r²SCAN+rVV10 predicts that the (010) surface of CsNO2 (Cm) (remark: perhaps lowered by a distortion) has a surface formation energy of 0.20 J/m².
r²SCAN+rVV10 predicts that the (0001) surface of BiTeCl (P63mc) has a surface formation energy of 0.15 J/m².
r²SCAN+rVV10 gives the (001) facet of InAu5K3 (Imma) a surface formation energy of 0.61 J/m².
r²SCAN+rVV10 gives the (112) facet of AlTl3F6 (I4/m) a surface formation energy of 0.35 J/m².
DFT (r2SCAN) gives the (210) surface of PtCu (Pm-3m) a surface formation energy of 1.96 J/m².
DFT (r2SCAN) predicts that the (10-12) surface of HfAuGa (P-6m2) has a surface formation energy of 1.66 J/m².
r²SCAN+rVV10 predicts that the (001) facet of Hg2Ir4B3 (Amm2) has a surface formation energy of 0.60 J/m².
DFT (r2SCAN) gives the (211) facet of Zn4P6N12S (I-43m) (remark: may be polar) a surface formation energy of 2.14 J/m².